First-principles data

Q: What does r²SCAN+rVV10 give for the reaction Si-CH3 + HBr → Si-Br + CH4 of one molecule with one Si-CH3 bond in organosilica glass (SiCOH) with Si:CH3 = 3:1 (model composition Si30C10O55H30) (initial state with the molecule next to the bond, one site chosen for a low-lying TS, bond length 1.84 Å, attacked Si neighbors: 3 O + 1 C, leaving C neighbors: 3 H + 1 Si, angles to the bond: 111°, 111°, 111°) (remark: the glass is a bond-switching model)?
A: The net charge on the attacked Si by Bader partitioning is 3.16 e, the Bader charge on the leaving C atom is -0.79 e, the q_Bader(Br of the molecule) is -0.26 e and the partial charge (Bader) on the transferred H is 0.25 e.

Q: What does r²SCAN with semicore states give for an O atom (bonded to 1 In and 2 Ga at 1.83 to 2.31 Å) in indium gallium oxide (amorphous, 2 In per 1 Ga) (pristine structure from quench run 4) (remark: such values missed their lab check; a learned potential made the glass)?
A: The ¹⁷O C_Q is 5.17 MHz.

Q: What does r2SCAN meta-GGA give for the point defect P_{O} in wurtzite OZn (P63mc, #186) (total spin moment of 0 μB in the +5 charge state and 1 μB in the +4 charge state, with a metastable structure in the +5 charge state) (remark: it has rearranged away from the named sites; the same atoms are lower as another defect; one charge is never the lowest (negative U); an unsure charge correction; from an extrapolated curve; such barriers missed their lab check, and real ones can be far lower)?
A: The classical barrier for electron capture at charge state +5 (configuration-coordinate diagram) is 0.00 eV, the Marcus activation energy for electron capture by the defect in charge state +5 is 0.00 eV, the classical thermal barrier for hole capture from the 1D configuration-coordinate model, starting charge state +4 is 0.17 eV and the Marcus-theory energy barrier to hole capture, initial charge +4 is 0.16 eV.

Q: What does CCSD(T)//ωB97X-D3(BJ) give for the gas-phase conversion of TaI5 to TaBrI4 via protonolysis by HBr with release of HI (remark: the same calculation in ωB97M-V missed its lab check on activation energies; its basis overbinds saddles with such heavy atoms, so the barrier is probably too low)?
A: The activation enthalpy ΔH‡ at 298 K for the singlet pathway from isolated reactants is 6.0 kJ mol⁻¹.